Calculated properties

Nd2PSb (P4/mmm) | HSE06+SOC (remark: not the ground state) | calculated bandgap energy: 0.00 eV
triclinic copper(II) metavanadate (P$\bar{1}$) | PBEsol+DMFT | calculated bandgap energy: 1.98 eV